DFT results

## Zn3CdS3Se in Amm2, neutral S vacancy defect (v_S) (next to 1 Cd and 3 Zn), 32-atom cell, from the pure elements
r²SCAN results
ΔE_f: 3.00 eV

## Pt2IrY3Mg3 in P31m, neutral N interstitial (N_i), 27-atom cell, from the pure elements
HSE results
remark: doubtful: it includes the strain energy of another functional's geometry
ΔE_f: -1.08 eV

## NbNaCs2OF5 in I4mm, neutral Cs vacancy defect (v_Cs), 30-atom cell, from the pure elements
HSE results
remark: doubtful: it includes the strain energy of another functional's geometry
ΔE_f: 0.89 eV

## CaMnRhP2 in I-4m2, neutral Mn-on-P antisite, 25-atom cell, from the pure elements
N12 results
remark: doubtful: it includes the strain energy of another functional's geometry
ΔE_f: 4.32 eV

## MgSc2Ru4Al in P4/mmm, neutral Sc-on-Mg antisite, 32-atom cell, from the pure elements
PET-OMAD-S (machine-learned potential) results
ΔE_f: -1.58 eV

## MoTiSeTe3 in P-1, neutral Cu interstitial (Cu_i), 24-atom cell, from the pure elements
HSE results
remark: doubtful: it includes the strain energy of another functional's geometry
ΔE_f: -0.09 eV

## ZrGe2Si3N8 in Imm2, neutral Zr-on-Ge antisite defect (Zr_Ge), 28-atom cell, from the pure elements
r²SCAN results
ΔE_f: -2.41 eV

## MoTi4Zr2N7 in P-1, neutral N vacancy defect (v_N) (next to 2 Mo and 4 Ti), 42-atom cell, from the pure elements
r²SCAN results
ΔE_f: 1.25 eV

## ZrSc2YSb2 in I4mm, neutral Sb vacancy defect (v_Sb) (next to 4 Sc, 4 Y and 1 Zr), 30-atom cell, from the pure elements
GGA-PBEsol results
ΔE_f: 4.16 eV

## ZnCd3Se3Te in R3m, neutral Se-on-Te antisite defect (Se_Te), 32-atom cell, from the pure elements
GGA-PBEsol results
ΔE_f: -0.48 eV

## VRuCoSi3 in R3m, neutral H interstitial, 24-atom cell, from the pure elements
rev-vdW-DF2 results
remark: doubtful: it includes the strain energy of another functional's geometry
ΔE_f: 0.41 eV

## AlTa8 in I4/mmm, neutral Ta vacancy defect (v_Ta) (next to 2 Al and 12 Ta), 27-atom cell, Al-rich
HSE results
remark: doubtful: it includes the strain energy of another functional's geometry
ΔE_f: 2.93 eV

## ZnAu2Sc2Mg3 in P-4m2, neutral Zn-on-Au antisite defect (Zn_Au) (14-fold site), 32-atom cell, from the pure elements
GGA-PBEsol results
ΔE_f: 1.05 eV

## Ni2PdS4 in I4_1/amd, neutral S vacancy defect (v_S), 28-atom cell, from the pure elements
LDA results
remark: doubtful: it includes the strain energy of another functional's geometry
ΔE_f: 1.78 eV

## Gd2Ge2O7 in P1, neutral Gd vacancy (site 1 of 4), 44-atom cell, from the pure elements
r²SCAN results
remark: doubtful: it includes the strain energy of another functional's geometry
ΔE_f: 14.64 eV

## CaPd2SiP in I4mm, neutral Si-on-Pd antisite, 25-atom cell, from the pure elements
HSE results
remark: doubtful: it includes the strain energy of another functional's geometry
ΔE_f: 1.89 eV